First-principles data

F at the Σ5 (310)[001] symmetric tilt grain boundary in fcc Ir, 1.07 solute atoms per nm² by r²SCAN (remark: this method missed its lab check) -> segregation energy from its most stable site in bulk Ir (negative if bound) (most stable site) -1.74 eV